Formula  Space group  Case  Method  Remark  Calculated bandgap energy [eV]
Sc-Ru-Co compound Sc6Ru5Co  No. 71  (001) slab, thickness t = 20.0 Å  HISS  -  0.00
Ag-Cu-Au-Sn compound AgCu3Au4Sn4  No. 12  (010) slab, thickness t = 19.6 Å  HSE06  -  0.00
gadolinium silver silicide (GdAgSi)  No. 189  (10-10) slab, thickness t = 18.1 Å  r2SCAN  -  0.00
titanium nickel germanide (Ti4NiGe3)  No. 140  (100) slab, thickness t = 9.7 Å  r2SCAN  -  0.00
Ta-Co compound Ta8Co  No. 139  (110) slab, thickness t = 20.3 Å  r²SCAN+rVV10  -  0.00
vanadium cadmium bromide (V2CdBr6)  No. 12  -  HSE06+D3  not the ground state  3.18
Hf-Nb-Al compound Hf3NbAl2  No. 164  (11-20) slab, thickness t = 9.5 Å  SCAN+rVV10  -  0.00
indium hafnium oxide (In2HfO5)  No. 63  (001) slab, thickness t = 10.7 Å  GW (G0W0@PBEsol)  -  3.92